DFT results

When C10H20O3S2 in P-1, No. 2 is calculated with r²SCAN+SOC, the valence-band spin splitting Δ_v is 0.00 meV, the valence-band spin-splitting constant is 0.00 eV Å, the conduction band spin-splitting energy is 0.00 meV and the k-linear conduction-band spin-splitting coefficient is 0.00 eV Å.
When Rb2TiSi3O9 in P63/m is calculated with r²SCAN+SOC, the valence-band spin splitting Δ_v is 0.00 meV, the valence-band spin-splitting constant is 0.00 eV Å, the conduction band spin-splitting energy is 0.00 meV and the k-linear conduction-band spin-splitting coefficient is 0.00 eV Å.